V2WPd (Cmmm) / r²SCAN / formation energy: -0.11 eV per atom
monoclinic BaSI (C2/m) / r2SCAN+rVV10 / formation energy: -1.87 eV per atom
triclinic CuPdCl4 (P-1) / r2SCAN+rVV10 / formation energy: -0.74 eV per atom
C14H13NO3S (P-1) / r2SCAN+rVV10 / formation energy: -0.18 eV per atom
tetragonal K2TiCl4F (P4/mmm) / r2SCAN+U+rVV10 / formation energy: -2.42 eV per atom
orthorhombic NiCu3Al2 (Cmmm) / r²SCAN / formation energy: -0.27 eV per atom
tetragonal ordered Zr0.5Ti0.5CuSi2 (P4mm) / r²SCAN / formation energy: -0.48 eV per atom
Y2Ag4Al3 (Fmmm) / r²SCAN / formation energy: -0.41 eV per atom